Simulation summary

formula & space group & case & functional & result \\
\hline
Pb3Hg2S5 & C2/m & - & N12 & theoretical energy gap 0.44 eV \\
Ti₁₅Al₆Bi₂As & #69 & fixed Ti₁₅In₆Bi₂As cell & rev-vdW-DF2 & density of states within about 0.4 eV of the Fermi energy 1.029 states/eV per atom \\